Simulation summary

We ran optB86b-vdW on r2SCAN geometries on bismuth incorporated on the silicon sublattice (Bi(Si)) in NbSi2 (P6_222, hexagonal) (Δμ_i ≤ 0 and vacancy E_f ≥ 0 as the only bounds on the rich limits, no limits from other compounds) (remark: not checked against measurements) and found that its solution energy (Nb-rich, Bi from bulk Bi) is 1.99 eV and its solution energy (Si-rich, Bi from bulk Bi) is 2.79 eV.
We ran rev-vdW-DF2 on CH3 adsorbed on Si-terminated CoSi2(111) precovered with 5.4 CH3 per nm² (A = 1.12 nm²) (remark: the surface itself rearranges; the layer rearranges into a lower form than its reference) and found that its net Bader charge on the adsorbate is -0.64 e, its work function change on adsorption is -0.04 eV and its highest harmonic wavenumber of the adsorbate is 3032 cm-1.
We ran HSE06//r2SCAN+rVV10 on the removal of one surface atom as CF2(g) on diamond(100)-(2×1), with one H on each dimer atom, after replacing 7.9 H per nm² by F (cell area 1.01 nm²) (remark: not checked against measurements; an upper bound) and found that its removal energy (at the easiest site found, with any ligands taken from the surface) is 8.53 eV.
We ran r2SCAN with HSE06 band edges on yttrium incorporated on the silicon sublattice (Y(Si)) in β-Si3N4 (at the chemical-potential limit giving the lowest formation energy, Δμ(Y) = -3.21 eV, Δμ(Si) = -1.6 eV (elemental references)) (remark: not converged with the cell's size; an unsure finite-size correction; not checked against measurements) and found that its formation energy with Fermi level at valence band top (charge -3) is 17.62 eV.
We ran one-shot HSE06 on r2SCAN+rVV10 orbitals and geometries on a (001)-cut slab of θ-Al2O3 (C2/m) with 6 cationic layers and vacuum on both sides (indexed with a = 11.8 Å, b = 2.9 Å, c = 5.6 Å, (2×1) slab, each surface with 1 adsorbed H2O per 34 Å²) (remark: not checked against measurements; sensitive to the arrangement of H) and found that its change in ionisation energy from the bare film (from the bulk band edge, mean of both faces) is -3.13 eV.
When a near-interfacial C atom occupying one Si site in a stack of SiO2 on the polar planes of 4H-SiC (1.3 Å from the C-face 4H-SiC (000-1) interface (interface 2) into the amorphous SiO2, bonded to 4 O) is calculated with DFT-HSE06 (remark: one site in one model; involves a charge that breaks a bond of the interface's own), the net spin moment (charge state -2) is 0.00 μB, the length of the C atom's shortest bond, to O (charge state -2) is 1.248 Å and the intrinsic atomic orbital (IAO) charge of the C atom (charge state -2) is 0.79 e.
When the silicon–oxygen complex (Si(Al)–O(N)) in wurtzite AlN (charge -1, spin 1/2, about Cs symmetry, nucleus: Al with 1 O at 1.82 Å and 3 N at 1.90 to 1.98 Å, 2.87 Å from the atom with the most spin, mean of 2 alike) is calculated with DFT-HSE06, the quadrupole coupling eQVzz/h of ²⁷Al is -3.73 MHz, the field-gradient asymmetry η is 0.83, the net spin on the atom (in its Voronoi cell) is 0.122 electrons, the net s spin on the atom (in its PAW sphere) is 0.009 electrons, the net p spin on the atom (in its PAW sphere) is 0.022 electrons and the net d spin on the atom (in its PAW sphere) is 0.010 electrons.
We ran PBEsol on r2SCAN geometries on vacancy-assisted lanthanum migration in AlV2C (P6_3/mmc, hexagonal) (substituting for Al, as a complex with a vacant Al site) (remark: not checked against measurements; activation energies built on it missed their lab check) and found that its migration barrier (within the (001) plane) is 1.34 eV and its top of the highest hop in which the guest moves (above the lowest guest-vacancy pair) is 1.34 eV.
When a freestanding 2.2-nm-thick (100)-oriented thin film of TaN (Fm-3m, cubic) (10 atomic layers thick, [001] transport direction, T = 300 K) is calculated with RPBE on rescaled r2SCAN geometries (remark: not checked against measurements), the ballistic conductance per width (Fermi level shifted by -0.2 eV) is 27.1 G₀/nm, the ballistic conductance per width (Fermi level shifted by -0.1 eV) is 27.1 G₀/nm, the ballistic conductance per width (Fermi level shifted by +0.1 eV) is 25.5 G₀/nm and the ballistic conductance per width (Fermi level shifted by +0.2 eV) is 25.9 G₀/nm.
When a hydrogen interstitial defect (H(i)) in zinc-blende GaP (μ_tot(q = +1) = 0 μB, μ_tot(q = 0) = 1 μB, q = 0 in a metastable atomic configuration) is calculated with DD-r2SCAN (remark: one charge is never the lowest (negative U); such values missed their lab check), the relaxation energy (charge +1, from the geometry of charge 0) is 0.38 eV, the Huang Rhys factor (charge +1, from the geometry of charge 0) is 14, the effective phonon energy (charge +1, along the +1/0 configuration coordinate) is 26 meV, the relaxation energy (charge 0, from the geometry of charge +1) is 0.21 eV, the Huang Rhys factor (charge 0, from the geometry of charge +1) is 9.6 and the effective phonon energy (charge 0, along the +1/0 configuration coordinate) is 20 meV.
We ran DFT-r2SCAN on a Ga atom (bonded to 4 O; 3.76 Å from the defect) at an O vacancy holding one H (charge -1; as H on metal; the missing O was bonded to 1 In and 3 Zn; nearest metals Zn at 1.7 Å, Zn at 1.9 Å, In at 2.0 Å, Zn at 2.1 Å and Zn at 3.3 Å) in a-In–Ga–Zn–O with cation ratio In:Ga:Zn = 3:1:2 (remark: such values missed their lab check; a learned potential made the glass; it may ionize in a larger cell; metals trap two of the electrons, and in HSE06 such forms are almost never as stable as charge +1) and found that its quadrupole coupling C_Q of ⁷¹Ga is -7.2 MHz and its field-gradient asymmetry η is 0.78.
We ran HSE06 on r2SCAN geometries (VASP) on vanadium replacing germanium at the intrinsic stacking fault on the (111) plane in Ge (Fd-3m, cubic) (charge state +1) (remark: not checked against measurements; the charge may not stay on the guest) and found that its segregation energy (on the site nearest the fault plane, negative if bound) is -0.048 eV and its segregation energy (on the site near the fault that is lowest in r2SCAN, but not in this method, negative if bound) is -0.039 eV.
When aqueous-phase silicon–nitrogen bond scission by H2PO4⁻ in silicon oxynitride modeled as the Si(OSiH3)(NH2)2-NHSiH3 cluster (associative pathway, 3 additional explicit waters, etchant concentration 1 mol/L) is calculated with ωB97M-V/C-PCM//B3LYP-D4 (remark: this method missed its lab check; the change with temperature is unreliable; ωB97M-V's Si-N barriers are far below those from measured etch rates), the log10 of the Eyring rate per bond in s⁻¹ (80 °C, 1 mol/L of etchant) is 4.9 and the log10 of the Eyring rate per bond in s⁻¹ (160 °C, 1 mol/L of etchant) is 4.5.
We ran transition-state theory on HSE06-D3(BJ)//r2SCAN+rVV10 on the reaction O-H* + InMe3 → O-InMe2* + CH4 (first ligand exchange) on hydroxylated ZnO(10-10) (wurtzite) with 3.0 terminal OH, 3.0 bridging OH and 3.0 H2O per square nanometre (surface supercell of 1.34 nm²) (remark: r2SCAN+rVV10 missed its lab check on barriers) and found that its log10 of the rate of crossing the barrier in s⁻¹ (from the gas at 1 Torr, per free site, 200 °C) is 3.9, its log10 of the rate of crossing the barrier in s⁻¹ (from the gas at 1 Torr, per free site, 300 °C) is 3.2 and its log10 of the rate of crossing the barrier in s⁻¹ (from the gas at 1 Torr, per free site, 400 °C) is 2.8.
We ran DFT-r2SCAN on iron incorporated on the aluminum sublattice (Fe(Al)) in ordered AlSb0.125As0.875 (F-43m, cubic) (ordered alloy, 16e Wyckoff site, mixed As3Sb1 coordination shell, average bond length 2.49 Å) and found that its distance from the Fe atom to its nearest neighbour, As (charge 0) is 2.43 Å, its displacement of the Fe atom from the lattice site (charge 0) is 0.10 Å, its distance from the Fe atom to its nearest neighbour, As (charge -1) is 2.43 Å and its displacement of the Fe atom from the lattice site (charge -1) is 0.11 Å.
We ran DFT-r2SCAN on N diffusion along the coincidence interface of Ru(0001) with N-terminated wurtzite AlN(000-1) (periodic interface cell with 4:3 surface cells, 30° between the lattices, AlN strain 0.5% × 0.5%) (remark: this method missed its lab check; an idealized interface) and found that its activation energy including any defect formation (along [2-1-10]) is 1.17 eV, its activation energy including any defect formation (along [01-10]) is 1.17 eV, its activation energy in the easiest direction minus the bulk's is 0.16 eV and its activation energy in the easiest direction minus the bulk's, plus the segregation energy is -0.46 eV.